Relaxed structures from a DFT study of the aqueous cleavage of the Ga-O bond of GaCl2(H2O)-OGa(OH)2(H2O) (a cluster model of Ga2O3) by OH⁻; 3 further explicit waters, hydrolysis

They can include metastable forms and fragments. Learned potentials proposed many of the starting structures.

The reactants' complex (2 Cl, 2 Ga, 13 H and 9 O atoms, charge -1, singlet), relaxed in B3LYP-D4 in a continuum of water:
26
pbc="F F F"
O -1.121 3.31 -1.167
Ga -0.375 1.622 -1.174
O 1.446 1.512 -1.49
O -1.139 0.401 -2.337
O -0.694 1.033 0.624
Ga -1.846 -0.305 1.274
O -0.938 -1.904 1.075
Cl -2.275 0.137 3.402
Cl -3.7 -0.211 0.069
O 2.233 -1.098 -1.219
O -0.331 -2.106 -1.634
O 1.772 -1.498 1.477
O 1.469 1.102 2.101
H -1.024 3.741 -2.029
H 1.948 2.139 -0.948
H 2.02 -0.135 -1.312
H -2.106 0.448 -2.322
H -1.389 -2.65 1.5
H 2.042 -1.378 0.532
H -0.671 -1.223 -1.93
H -0.573 -2.139 -0.681
H 1.38 -1.54 -1.444
H 0.813 -1.72 1.41
H 1.666 0.133 1.972
H 1.268 1.202 3.045
H 0.124 1.129 1.208

The products' complex (2 Cl, 2 Ga, 13 H and 9 O atoms, charge -1, singlet), relaxed in B3LYP-D4 in a continuum of water:
26
pbc="F F F"
O 1.173 -3.452 0.57
Ga 1.131 -1.617 0.737
O 1.862 -0.875 2.267
O -0.783 -1.338 0.858
O 1.873 -0.645 -0.648
Ga -1.62 0.331 -2.329
O -2.018 -1.216 -1.384
Cl -3.291 0.876 -3.696
Cl 0.221 -0.022 -3.547
O -1.349 1.677 -1.082
O 1.133 1.778 2.294
O 1.353 2.02 -0.461
O -1.444 1.068 1.586
H 2.057 -3.766 0.328
H 1.609 -1.36 3.066
H 1.619 1.069 -0.54
H -1.261 -1.369 -0.045
H -1.972 -2.013 -1.934
H -1.759 2.513 -1.351
H 1.455 -0.83 -1.504
H 1.429 0.836 2.369
H 1.283 1.985 1.34
H 0.4 1.997 -0.707
H -1.04 -0.43 1.237
H -0.583 1.411 1.93
H -1.475 1.375 0.646
